Computed values

dissociation step Mo(NH$_{3}$)Cl(ad) → MoCl(ad) + NH$_{3}$(ad) on β-Mo$_{2}$N(001) with mixed Mo/N termination; harmonic transition-state theory on r²SCAN+rVV10//rev-vdW-DF2 (remark: the same calculation in rev-vdW-DF2 missed its lab check on barriers; the program warned about an electronic state); 300 °C reverse rate constant per site at unit coverages, log10(k/s⁻¹): 5.0
dissociation of adsorbed SiF$_{4}$ into adsorbed SiF$_{3}$ and an adsorbed F atom on Si-terminated IrSi(011) (axes b < a < c); harmonic transition-state theory on RPBE//rev-vdW-DF2; 300 °C reverse rate constant per site at unit coverages, log10(k/s⁻¹): -4.0; log10 of the reactive sticking coefficient at 300 °C: -12.1